{"formula": "Mn11Pb2As6", "sg": "P-3m1, no. 164", "xc": "DFT (r2SCAN)", "atomic volume [A^3/atom]": 19}
{"formula": "TbInSb2", "sg": "P3m1, no. 156", "xc": "r2SCAN+rVV10", "remark": "4f moments left out", "magnetic moment [μ_B/atom]": 0.0}
{"formula": "Na3MoN3", "sg": "Cc", "xc": "DFT (r2SCAN)", "magnetic moment [μ_B/atom]": 0.0}
{"formula": "Mn3MoN4", "sg": "P-43m, no. 215", "xc": "DFT (r2SCAN)", "incompressibility [GPa]": 129}